r2SCAN+rVV10 predicts that beryllium- and hafnium-codoped wurtzite AlN, with 4.17% and 4.17% of cation sites occupied, respectively (stress-free, one quasi-random Al44Be2Hf2N48 cell, lowest unconstrained path found for polarization reversal in 48 formula units) (remark: not checked against measurements) has a transition-state energy for polarization switching, relative to the initial polar state of 83.6 meV per formula unit. r²SCAN predicts that HfO<sub>2</sub> (polar orthorhombic Pca2₁) doped with Co on 3.12% of the cation sublattice and charge-balanced by vacancies on 1.56% of O sites (stress-free, one quasi-random Hf31CoO63 cell, uniform polarization reversal with the polar and spacer layers swapping roles) (remark: not checked against measurements; another path to the same state is lower) has a transition-state energy for polarization switching, relative to the initial polar state of 76.0 meV per formula unit. DFT-LDA gives the ferroelectric orthorhombic phase of ZrO<sub>2</sub> with 12.5% Ce on cation sites, the dopants filling neighbouring cation layers perpendicular to [100] one after another (stress-free, Zr28Ce4O64 cell, uniform polarization reversal with oxygen crossing the cation planes, through Pbcm) (remark: not checked against measurements) a transition-state energy for polarization switching, relative to the initial polar state of 128.5 meV per formula unit, an energy offset of the reversed-polarization state from the starting state, without dopant migration of 0.0 meV per formula unit and a spontaneous polarisation along c, taken as half the switched charge of 68.7 μC/cm². HSE06 on r2SCAN+rVV10 geometries predicts that ZrO<sub>2</sub> (polar orthorhombic Pca2₁) doped with Ca on 3.12% of the cation sublattice and charge-balanced by vacancies on 1.56% of O sites ((001) film at 0% biaxial strain, one quasi-random Zr31CaO63 cell, uniform polarization reversal through the tetragonal structure) (remark: not checked against measurements) has a transition-state energy for polarization switching, relative to the initial polar state of 31.5 meV per formula unit. DFT-LDA gives Er-doped wurtzite AlN with Er on 4.17% of cation sites (stress-free, one quasi-random Al46Er2N48 cell, lowest unconstrained path found for polarization reversal in 48 formula units) (remark: not checked against measurements) a transition-state energy for polarization switching, relative to the initial polar state of 86.3 meV per formula unit. r2SCAN+rVV10 gives non-centrosymmetric orthorhombic ZrO<sub>2</sub> (Pca2_1) with a cation-site Y fraction of 12.5%, a compensating O-site vacancy fraction of 3.12% and the dopants filling neighbouring cation sheets one at a time perpendicular to the a direction (stress-free, Zr28Y4O62 cell, uniform polarization reversal with the polar and spacer layers swapping roles) (remark: not checked against measurements; the polar phase is strongly distorted) a transition-state energy for polarization switching, relative to the initial polar state of 44.3 meV per formula unit, an energy offset of the reversed-polarization state from the starting state, without dopant migration of 34.3 meV per formula unit and a spontaneous polarisation along c, taken as half the switched charge of 38.8 μC/cm². r2SCAN+rVV10 predicts that polar orthorhombic (Pca21) ZrO<sub>2</sub> with Al on 3.12% of the cation sites and F on 1.56% of the anion sites (stress-free, one quasi-random Zr31AlO63F cell, uniform polarization reversal with oxygen crossing the cation planes, through Pbcm) (remark: not checked against measurements) has a transition-state energy for polarization switching, relative to the initial polar state of 124.8 meV per formula unit, an energy offset of the reversed-polarization state from the starting state, without dopant migration of 0.1 meV per formula unit and a spontaneous polarisation along c, taken as half the switched charge of 68.9 μC/cm². GGA-PBEsol gives B-doped wurtzite Al<sub>0.67</sub>Sc<sub>0.33</sub>N with B on 16.7% of cation sites ((0001) film at -3% biaxial strain, one quasi-random Al24Sc16B8N48 cell, lowest unconstrained path found for polarization reversal in 48 formula units) (remark: not checked against measurements; the path passes a structure below both polar states) a transition-state energy for polarization switching, relative to the initial polar state of 23.2 meV per formula unit.